DFT (r2SCAN) gives Sr2CuZn6Al [R-3m] a mean net atomic charge of Sr from Bader analysis of 1.36 e, a mean net atomic charge of Cu from Bader analysis of -0.53 e, a mean net atomic charge of Zn from Bader analysis of -0.44 e and a mean net atomic charge of Al from Bader analysis of 0.47 e.

DFT (r2SCAN) gives La2Pt4As3P [P-4m2] a La 5d PDOS at EF (states/eV/La atom) of 0.23, a La 4f PDOS at EF (states/eV/La atom) of 0.068, a Pt 5d PDOS at EF (states/eV/Pt atom) of 0.22, an As 4s PDOS at EF (states/eV/As atom) of 0.026, an As 4p PDOS at EF (states/eV/As atom) of 0.23 and a P 3p PDOS at EF (states/eV/P atom) of 0.18.

DFT (r2SCAN) gives Ag2HfTi2S6 [P-31m] a maximum spin moment within an atomic sphere of 0.63 Bohr magnetons.

DFT (r2SCAN) predicts that V4NiRu5 [P4/mmm] has a V/N of 13 Å^3/atom.

DFT (r2SCAN) predicts that WNi2Pt [I-4m2] (remark: metallic, and in good metals electrons carry most of the heat) has an electronic thermal conductivity LσT at 300 K (Wiedemann–Franz) of 30 W/(m·K), a B/G of 2.64, a longitudinal sound velocity vL of 5.19 km/s, a vt of 2.61 km/s, a mean acoustic wave velocity of 2.92 km/s, a Debye temperature θD of 371 K and a minimum lattice thermal conductivity κ_min of 1.1 W/(m·K).

DFT (r2SCAN) predicts that BaPdSn3 [I4mm] has a Ba-site Vzz of 2.02 ×10²¹ V/m², an EFG asymmetry (Ba) of 0.00, an absolute value of eQV_zz/h at the barium nucleus of 11.5 MHz and a highest nuclear quadrupole resonance frequency of barium of 5.77 MHz.

r²SCAN+U predicts that Dy2CuGe4O12 [P-1] has an occupation n_4p per Ge atom of 1.0, a centre of gravity of the occupied Ge 4p states with respect to the top of the valence band of -4.24 eV, an occupation n_2p per O atom of 5.0 and a centre of gravity of the occupied O 2p states with respect to the top of the valence band of -2.49 eV.

DFT (r2SCAN) predicts that IrPt2Zn4 [Cmmm] has an E_f of -0.4 eV per atom.